Computed values

AMSET without the carriers' screening of phonons (r2SCAN's bands fitted to HSE06's, with spin-orbit coupling) gives Si3As4 [P-43m] a Fröhlich scattering fraction for electrons in the impurity-free crystal at 600 K of 84 %, a ratio of the maximum n-type power factor along the best axis to the worst-axis power factor at the same carrier concentration (AMSET, 600 K) of 1.0, a maximum n-type power factor along the best axis at 600 K (AMSET) of 67.1 μW/(cm K²), an n-type electrical conductivity from AMSET at a carrier density of 10¹⁹ cm⁻³ and T = 600 K of 299 S/cm and a μ_e (n = 10¹⁹ cm⁻³, 600 K, AMSET) of 187 cm² V⁻¹ s⁻¹. AMSET without the carriers' screening of phonons (r2SCAN's bands fitted to HSE06's, with spin-orbit coupling) predicts that CuGaSiSe4 [I-4] has a Fröhlich scattering fraction for electrons in the impurity-free crystal at 600 K of 92 %, a ratio of the maximum n-type power factor along the best axis to the worst-axis power factor at the same carrier concentration (AMSET, 600 K) of 1.6, a maximum n-type power factor along the best axis at 600 K (AMSET) of 9.3 μW/(cm K²), an n-type electrical conductivity from AMSET at a carrier density of 10¹⁹ cm⁻³ and T = 600 K of 116 S/cm and a μ_e (n = 10¹⁹ cm⁻³, 600 K, AMSET) of 72 cm² V⁻¹ s⁻¹. AMSET without the carriers' screening of phonons (r2SCAN's bands fitted to HSE06's, with spin-orbit coupling) predicts that AlSe [P63/mmc] has a Fröhlich scattering fraction for electrons in the impurity-free crystal at 600 K of 89 %, a ratio of the maximum n-type power factor along the best axis to the worst-axis power factor at the same carrier concentration (AMSET, 600 K) of 1.2, a maximum n-type power factor along the best axis at 600 K (AMSET) of 20.8 μW/(cm K²), an n-type electrical conductivity from AMSET at a carrier density of 10¹⁹ cm⁻³ and T = 600 K of 49 S/cm and a μ_e (n = 10¹⁹ cm⁻³, 600 K, AMSET) of 30 cm² V⁻¹ s⁻¹. AMSET without the carriers' screening of phonons (r2SCAN's bands fitted to HSE06's, with spin-orbit coupling) gives monoclinic CuBSeS [No. 9] a Fröhlich scattering fraction for electrons in the impurity-free crystal at 600 K of 93 %, a ratio of the maximum n-type power factor along the best axis to the worst-axis power factor at the same carrier concentration (AMSET, 600 K) of 1.1, a maximum n-type power factor along the best axis at 600 K (AMSET) of 23.5 μW/(cm K²), an n-type electrical conductivity from AMSET at a carrier density of 10¹⁹ cm⁻³ and T = 600 K of 133 S/cm and a μ_e (n = 10¹⁹ cm⁻³, 600 K, AMSET) of 83 cm² V⁻¹ s⁻¹. AMSET without the carriers' screening of phonons (r2SCAN's bands fitted to HSE06's, with spin-orbit coupling) predicts that monoclinic In₂Ag₂SeS₃ [No. 5] has a Fröhlich scattering fraction for electrons in the impurity-free crystal at 600 K of 92 %, a ratio of the maximum n-type power factor along the best axis to the worst-axis power factor at the same carrier concentration (AMSET, 600 K) of 1.1, a maximum n-type power factor along the best axis at 600 K (AMSET) of 4.7 μW/(cm K²), an n-type electrical conductivity from AMSET at a carrier density of 10¹⁹ cm⁻³ and T = 600 K of 157 S/cm and a μ_e (n = 10¹⁹ cm⁻³, 600 K, AMSET) of 98 cm² V⁻¹ s⁻¹. AMSET without the carriers' screening of phonons (r2SCAN's bands fitted to HSE06's, with spin-orbit coupling) gives orthorhombic AuSbS [No. 29] a Fröhlich scattering fraction for electrons in the impurity-free crystal at 600 K of 92 %, a ratio of the maximum n-type power factor along the best axis to the worst-axis power factor at the same carrier concentration (AMSET, 600 K) of 1.9, a maximum n-type power factor along the best axis at 600 K (AMSET) of 32.3 μW/(cm K²), an n-type electrical conductivity from AMSET at a carrier density of 10¹⁹ cm⁻³ and T = 600 K of 165 S/cm and a μ_e (n = 10¹⁹ cm⁻³, 600 K, AMSET) of 103 cm² V⁻¹ s⁻¹. AMSET without the carriers' screening of phonons (r2SCAN's bands fitted to HSE06's, with spin-orbit coupling) predicts that hexagonal Y2O2S [P-3m1] has a Fröhlich scattering fraction for electrons in the impurity-free crystal at 600 K of 100 %, a ratio of the maximum n-type power factor along the best axis to the worst-axis power factor at the same carrier concentration (AMSET, 600 K) of 1.1, a maximum n-type power factor along the best axis at 600 K (AMSET) of 5.0 μW/(cm K²), an n-type electrical conductivity from AMSET at a carrier density of 10¹⁹ cm⁻³ and T = 600 K of 14 S/cm and a μ_e (n = 10¹⁹ cm⁻³, 600 K, AMSET) of 9 cm² V⁻¹ s⁻¹. AMSET without the carriers' screening of phonons (r2SCAN's bands fitted to HSE06's, with spin-orbit coupling) gives trigonal InGeSe₃ [No. 162] a Fröhlich scattering fraction for electrons in the impurity-free crystal at 600 K of 97 %, a ratio of the maximum n-type power factor along the best axis to the worst-axis power factor at the same carrier concentration (AMSET, 600 K) of 1.6, a maximum n-type power factor along the best axis at 600 K (AMSET) of 5.5 μW/(cm K²), an n-type electrical conductivity from AMSET at a carrier density of 10¹⁹ cm⁻³ and T = 600 K of 177 S/cm and a μ_e (n = 10¹⁹ cm⁻³, 600 K, AMSET) of 111 cm² V⁻¹ s⁻¹. AMSET without the carriers' screening of phonons (r2SCAN's bands fitted to HSE06's, with spin-orbit coupling) predicts that α-Zn₂BaAs₂ [No. 62] has a Fröhlich scattering fraction for electrons in the impurity-free crystal at 600 K of 97 %, a ratio of the maximum n-type power factor along the best axis to the worst-axis power factor at the same carrier concentration (AMSET, 600 K) of 12.3, a maximum n-type power factor along the best axis at 600 K (AMSET) of 25.8 μW/(cm K²), an n-type electrical conductivity from AMSET at a carrier density of 10¹⁹ cm⁻³ and T = 600 K of 70 S/cm and a μ_e (n = 10¹⁹ cm⁻³, 600 K, AMSET) of 44 cm² V⁻¹ s⁻¹. AMSET without the carriers' screening of phonons (r2SCAN's bands fitted to HSE06's, with spin-orbit coupling) predicts that cubic Al₈SbAs₇ [No. 216] has a Fröhlich scattering fraction for electrons in the impurity-free crystal at 600 K of 97 %, a ratio of the maximum n-type power factor along the best axis to the worst-axis power factor at the same carrier concentration (AMSET, 600 K) of 1.0, a maximum n-type power factor along the best axis at 600 K (AMSET) of 13.9 μW/(cm K²), an n-type electrical conductivity from AMSET at a carrier density of 10¹⁹ cm⁻³ and T = 600 K of 150 S/cm and a μ_e (n = 10¹⁹ cm⁻³, 600 K, AMSET) of 94 cm² V⁻¹ s⁻¹. AMSET without the carriers' screening of phonons (r2SCAN's bands fitted to HSE06's, with spin-orbit coupling) predicts that tetragonal AlCd₂AgS₄ [No. 82] has a Fröhlich scattering fraction for electrons in the impurity-free crystal at 600 K of 95 %, a ratio of the maximum n-type power factor along the best axis to the worst-axis power factor at the same carrier concentration (AMSET, 600 K) of 1.1, a maximum n-type power factor along the best axis at 600 K (AMSET) of 3.6 μW/(cm K²), an n-type electrical conductivity from AMSET at a carrier density of 10¹⁹ cm⁻³ and T = 600 K of 78 S/cm and a μ_e (n = 10¹⁹ cm⁻³, 600 K, AMSET) of 49 cm² V⁻¹ s⁻¹. AMSET without the carriers' screening of phonons (r2SCAN's bands fitted to HSE06's, with spin-orbit coupling) gives orthorhombic Rb₂SeS₂ [No. 36] a Fröhlich scattering fraction for electrons in the impurity-free crystal at 600 K of 97 %, a ratio of the maximum n-type power factor along the best axis to the worst-axis power factor at the same carrier concentration (AMSET, 600 K) of 104.3, a maximum n-type power factor along the best axis at 600 K (AMSET) of 7.9 μW/(cm K²), an n-type electrical conductivity from AMSET at a carrier density of 10¹⁹ cm⁻³ and T = 600 K of 10 S/cm and a μ_e (n = 10¹⁹ cm⁻³, 600 K, AMSET) of 6 cm² V⁻¹ s⁻¹. AMSET without the carriers' screening of phonons (r2SCAN's bands fitted to HSE06's, with spin-orbit coupling) gives AgMgInSe3 [Cm] a Fröhlich scattering fraction for electrons in the impurity-free crystal at 600 K of 95 %, a ratio of the maximum n-type power factor along the best axis to the worst-axis power factor at the same carrier concentration (AMSET, 600 K) of 1.4, a maximum n-type power factor along the best axis at 600 K (AMSET) of 5.0 μW/(cm K²), an n-type electrical conductivity from AMSET at a carrier density of 10¹⁹ cm⁻³ and T = 600 K of 146 S/cm and a μ_e (n = 10¹⁹ cm⁻³, 600 K, AMSET) of 91 cm² V⁻¹ s⁻¹. AMSET without the carriers' screening of phonons (r2SCAN's bands fitted to HSE06's, with spin-orbit coupling) predicts that orthorhombic Zn₃SeS₂ [No. 43] has a Fröhlich scattering fraction for electrons in the impurity-free crystal at 600 K of 96 %, a ratio of the maximum n-type power factor along the best axis to the worst-axis power factor at the same carrier concentration (AMSET, 600 K) of 1.0, a maximum n-type power factor along the best axis at 600 K (AMSET) of 4.0 μW/(cm K²), an n-type electrical conductivity from AMSET at a carrier density of 10¹⁹ cm⁻³ and T = 600 K of 117 S/cm and a μ_e (n = 10¹⁹ cm⁻³, 600 K, AMSET) of 73 cm² V⁻¹ s⁻¹. AMSET without the carriers' screening of phonons (r2SCAN's bands fitted to HSE06's, with spin-orbit coupling) predicts that tetragonal GaInAg₂Se₄ [No. 82] has a Fröhlich scattering fraction for electrons in the impurity-free crystal at 600 K of 94 %, a ratio of the maximum n-type power factor along the best axis to the worst-axis power factor at the same carrier concentration (AMSET, 600 K) of 1.0, a maximum n-type power factor along the best axis at 600 K (AMSET) of 5.2 μW/(cm K²), an n-type electrical conductivity from AMSET at a carrier density of 10¹⁹ cm⁻³ and T = 600 K of 264 S/cm and a μ_e (n = 10¹⁹ cm⁻³, 600 K, AMSET) of 165 cm² V⁻¹ s⁻¹. AMSET without the carriers' screening of phonons (r2SCAN's bands fitted to HSE06's, with spin-orbit coupling) gives orthorhombic Cd₂MgSe₃ [No. 44] a Fröhlich scattering fraction for electrons in the impurity-free crystal at 600 K of 96 %, a ratio of the maximum n-type power factor along the best axis to the worst-axis power factor at the same carrier concentration (AMSET, 600 K) of 1.0, a maximum n-type power factor along the best axis at 600 K (AMSET) of 3.6 μW/(cm K²), an n-type electrical conductivity from AMSET at a carrier density of 10¹⁹ cm⁻³ and T = 600 K of 116 S/cm and a μ_e (n = 10¹⁹ cm⁻³, 600 K, AMSET) of 73 cm² V⁻¹ s⁻¹. AMSET without the carriers' screening of phonons (r2SCAN's bands fitted to HSE06's, with spin-orbit coupling) gives Ag2GeO3 [P212121] a Fröhlich scattering fraction for electrons in the impurity-free crystal at 600 K of 97 %, a ratio of the maximum n-type power factor along the best axis to the worst-axis power factor at the same carrier concentration (AMSET, 600 K) of 1.4, a maximum n-type power factor along the best axis at 600 K (AMSET) of 3.9 μW/(cm K²), an n-type electrical conductivity from AMSET at a carrier density of 10¹⁹ cm⁻³ and T = 600 K of 31 S/cm and a μ_e (n = 10¹⁹ cm⁻³, 600 K, AMSET) of 19 cm² V⁻¹ s⁻¹. r2SCAN meta-GGA gives tetragonal SnGa₄Sb₂Se [No. 121] (temperature: 600, carriers: electrons, doping: 19) a Fröhlich scattering fraction for electrons in the impurity-free crystal at 600 K of 83 %, a Fröhlich scattering rate for electrons in the pristine material at 600 K of 12.3 per ps, an electron deformation potential of 6.5 eV and an ε_∞ (AMSET input) of 15.4.